Calculated properties

crystal  symmetry  system  theory  remark  result
HfO$_{2}$  #29  Sr–Y complex (Sr$_{Hf}$–Y$_{Hf}$), charge 0, spin 1/2, about C1 symmetry, nucleus: Hf with 7 O at 2.02 to 2.25 Å, 4.39 Å from the atom with the most spin  PBEsol on HSE06 geometries  a lower, rearranged state exists; the electron may be partly the host's own; the isotropic part lacks core polarization  isotropic hyperfine coupling constant of ¹⁷⁷Hf 2.33 MHz; ¹⁷⁷Hf anisotropic hyperfine parameter b (A∥ = a + 2b) 3.01 MHz
TaN  #187  Ca diffusion by exchange with a vacancy, replacing tantalum, with a tantalum-site vacancy as its partner  optB86b-vdW on r²SCAN geometries  the same calculation in r2SCAN missed its lab check; a structure wasn't relaxed in its final electronic state  activation energy of diffusion at a fixed vacancy concentration 2.94 eV